HISS predicts that Au4Ga3Sb3 [#156] has a volume of 21.9 A^3/atom.
PET-OMat-S (machine-learned potential) predicts that Co3Cu3Sn2 [#47] has a softest optical mode frequency at q = 0 (negative if unstable) of 78.16 1/cm.
SOGGA predicts that EuAgTeF [#129] has a total magnetic moment per atom of 1.75 Bohr magnetons per atom.
r2SCAN+rVV10 gives Ti2Mo2AgCu5 [#99] a total magnetic moment per atom of 0.07 Bohr magnetons per atom.
optB88-vdW predicts that Co2NiIrAl4 [Pmm2] has a total magnetic moment per atom of 0.09 Bohr magnetons per atom.
rVV10 gives C4H9N5 [#15] ((001) plane strained biaxially by -0.5%) a theoretical minimum vertical band gap of 5.028 eV.
GGA-PBEsol predicts that Sc2TiIn [P4/mmm] (on the lattice of Sc2ZrIn) has an elastic modulus C13 of 53.85 GPa, an elastic modulus C33 of 72.97 GPa, an elastic modulus C44 of 66.55 GPa, a VRH Poisson's ratio of 0.254, a polycrystalline longitudinal sound velocity of 4.768 km s⁻¹ and a speed of sound (shear waves, polycrystal) of 2.739 km s⁻¹.
r2SCAN+rVV10 predicts that B4N2PSb [#8] has a volume of 11.4 A^3/atom.